DD-RSH-CAM gives an interstitial arsenic atom (As_i) in ζ-Nb2O5 (remark: a lower state may be missing; an unsure finite-size correction; this method missed its lab check) a (3+/5+) level relative to the valence band maximum of 3.50 eV and a (3+/5+) level's depth below the conduction band minimum of 1.47 eV.
r2SCAN meta-GGA gives Pca2₁ HfO2 with 6.25% Ca on cation sites, compensated by vacancies on 3.12% of O sites ((111) film, +2% biaxial strain, Hf30Ca2O62 SQS cell, single domain, axis 1 = long axis, axis 3 ∥ P (fluorite reference)) (remark: not checked against measurements) an elastic tensor component C11 of 253 GPa, an elastic tensor component C22 of 358 GPa, an elastic tensor component C33 of 367 GPa, an elastic tensor component C23 of 110 GPa, an elastic tensor component C13 of 68 GPa and an elastic tensor component C12 of 93 GPa.
r2SCAN+rVV10 predicts that the reaction Si-H* + CoCp2 → Si-Co(C5H5)* + CpH (ligand exchange on a hydrogen-ended surface) on Si(100)-(2×1)-H with singly H-terminated dimer atoms (periodic surface cell, 1.18 nm²) (remark: not checked against measurements; a spin crossing wasn't calculated) has a surface reaction barrier from the adsorbed reactant, E_act of 1.37 eV, an energy of the transition state above the separated reactants of 0.84 eV and a barrier for the back reaction out of an intermediate of 0.81 eV.
r2SCAN with half a core hole predicts that an O atom (neighbours In at 2.12 Å (which has 6 O), In at 2.17 Å (5 O), In at 2.26 Å (6 O), In at 2.27 Å (5 O); 2.76 Å from the defect) at an O vacancy (charge +2; the missing O was bonded to 2 In and 1 Ga; nearest metals In at 2.4 Å, In at 2.5 Å, Ga at 3.0 Å, In at 3.2 Å and Ga at 3.4 Å) in amorphous InGaO_x (In/Ga = 3/1) (remark: such values missed their lab check; a learned potential made the glass) has an O K-edge XANES onset shift (same atom, with defect minus without) of -0.02 eV and an O K-edge absorption centroid shift relative to the same atom without the defect of 0.03 eV.